First-principles data

CaMgNi2In4 [Amm2], Ba substituting for Ca, 1 in 4
functional: HISS
average DOS within approximately ±0.4 eV of the Fermi level: 0.276 states/eV per atom

CaYPt4Sn2 [P-6m2]
functional: HSEsol
average DOS within approximately ±0.4 eV of the Fermi level: 0.406 states/eV per atom

VPtSe3Te, I substitutional on Se (I_Se) (site 3 of 3) in a sheet, 8.33% I
functional: r2SCAN
average DOS within approximately ±0.4 eV of the Fermi level: 0.236 states/eV per atom
spin polarisation in the vicinity of the Fermi level: 37.32 %
total spin moment m_s of the cell: 4.877 μB
maximum local spin moment: 1.357 μB

Ca2Au4AgAl3 [C222], Hg substitutional on Al (Hg_Al) (5-fold site), 1 in 9
functional: PBEsol
average DOS within approximately ±0.4 eV of the Fermi level: 0.415 states/eV per atom

PuGe3 [P4/mmm], Y substitutional on Pu (Y_Pu), 1 in 8
functional: PBEsol
average DOS within approximately ±0.4 eV of the Fermi level: 1.101 states/eV per atom
spin polarisation in the vicinity of the Fermi level: 10.56 %
total spin moment m_s of the cell: 5.074 μB
maximum local spin moment: 4.594 μB

Y2PtGa8 [P4/mmm]
functional: HSE06
average DOS within approximately ±0.4 eV of the Fermi level: 0.285 states/eV per atom

PtNi2Ag3O6 [C2/m], neutral O vacancy (site 1 of 2), 36-atom cell
functional: r2SCAN+rVV10
average DOS within approximately ±0.4 eV of the Fermi level: 0.271 states/eV per atom
spin polarisation in the vicinity of the Fermi level: 76.83 %
total spin moment m_s of the cell: 9 μB
maximum local spin moment: 1.530 μB

Zr5BN4 [I4/m]
functional: SCAN
average DOS within approximately ±0.4 eV of the Fermi level: 0.270 states/eV per atom

Ni3Si [Pm-3m], Re substitutional on Si (Re_Si), 25% Re
functional: OFR2
average DOS within approximately ±0.4 eV of the Fermi level: 0.803 states/eV per atom

ordered Hf0.5Zr0.5Ga [Cc]
functional: PBEsol
average DOS within approximately ±0.4 eV of the Fermi level: 0.584 states/eV per atom

Ge5Si2C [Cm], neutral Li interstitial, 32-atom cell
functional: GFN1-xTB (tight binding)
average DOS within approximately ±0.4 eV of the Fermi level: 0.166 states/eV per atom

MgW4Ir5 [P4/mmm], Cr substituting for W (site 1 of 2), 1 in 16
functional: PBEsol
remark: doubtful
average DOS within approximately ±0.4 eV of the Fermi level: 0.606 states/eV per atom
total spin moment m_s of the cell: 0.643 μB

TaW2N3 [P3m1], O substituting for N (site 3 of 6), 1 in 24
functional: MS0
average DOS within approximately ±0.4 eV of the Fermi level: 0.589 states/eV per atom

TaMo2RuGe8 [Pm], neutral B interstitial, 24-atom cell
functional: HSE06
average DOS within approximately ±0.4 eV of the Fermi level: 0.207 states/eV per atom

La2AlSi [Amm2], neutral missing La atom (v_La) (next to 3 Al and 4 Si), 48-atom cell
functional: MS1
average DOS within approximately ±0.4 eV of the Fermi level: 0.760 states/eV per atom

W3Ag [Pm-3m], Nb substitutional on W (Nb_W), 1 in 24
functional: optB88-vdW
average DOS within approximately ±0.4 eV of the Fermi level: 0.619 states/eV per atom

Ca6RhPt [Amm2], neutral missing Ca atom (v_Ca) (site 1 of 4), 24-atom cell
functional: TM
average DOS within approximately ±0.4 eV of the Fermi level: 0.622 states/eV per atom

ScCu2Zn10 [P-1]
functional: r2SCAN+D3(BJ)
average DOS within approximately ±0.4 eV of the Fermi level: 0.333 states/eV per atom

Nb2Mo2AlC3 [P6_3/mmc], P substitutional on C (P_C) (next to 3 Mo and 3 Nb), 4.17% P
functional: r2SCAN
average DOS within approximately ±0.4 eV of the Fermi level: 0.464 states/eV per atom

LaYbS3 [Cmcm]
functional: r2SCAN
remark: doubtful
average DOS within approximately ±0.4 eV of the Fermi level: 2.595 states/eV per atom

LaY2Ga6 [P-31m]
functional: HSE06
average DOS within approximately ±0.4 eV of the Fermi level: 0.349 states/eV per atom

γ2-Mn5Al8, Mg substitutional on Al (Mg_Al) (next to 9 Al and 3 Mn), 1 in 16
functional: PBEsol
average DOS within approximately ±0.4 eV of the Fermi level: 0.710 states/eV per atom
spin polarisation in the vicinity of the Fermi level: -10.95 %
total spin moment m_s of the cell: 2.245 μB
maximum local spin moment: 0.858 μB

Ag6Sn5 [C2/m]
functional: PBEsol
average DOS within approximately ±0.4 eV of the Fermi level: 0.352 states/eV per atom

Hf2ZrRhAu2Al3 [Amm2], neutral H interstitial (H_i), 36-atom cell
functional: vdW-DF3-opt2
average DOS within approximately ±0.4 eV of the Fermi level: 0.523 states/eV per atom

Hf3Ti3Mo2N8 [P2/m]
functional: r2SCAN
average DOS within approximately ±0.4 eV of the Fermi level: 0.473 states/eV per atom

cubic inverse perovskite Ba3SnN, Ge substitutional on Sn (Ge_Sn), 1 in 8
functional: rev-vdW-DF2
average DOS within approximately ±0.4 eV of the Fermi level: 1.152 states/eV per atom

Hf3In4 [P4/mbm]
functional: r2SCAN+D3(BJ)-ATM+SOC
average DOS within approximately ±0.4 eV of the Fermi level: 0.618 states/eV per atom

TiVZn6 [P-6m2]
functional: PBEsol
average DOS within approximately ±0.4 eV of the Fermi level: 0.606 states/eV per atom

Co6TiSi4 [P-6m2]
functional: AM05
average DOS within approximately ±0.4 eV of the Fermi level: 0.733 states/eV per atom

Y2Pt4Ga3Si [P-4m2], Pb substitutional on Si (Pb_Si), 1 in 4
functional: r2SCAN+SOC
average DOS within approximately ±0.4 eV of the Fermi level: 0.429 states/eV per atom

LiBa5Nb4O15 [R-3m], neutral missing O atom (v_O) (site 2 of 3), 25-atom cell
functional: HSE06
average DOS within approximately ±0.4 eV of the Fermi level: 0.163 states/eV per atom

rock-salt TiC, Re substitutional on Ti (Re_Ti), 3.7% Re
functional: r2SCAN+SOC
average DOS within approximately ±0.4 eV of the Fermi level: 0.192 states/eV per atom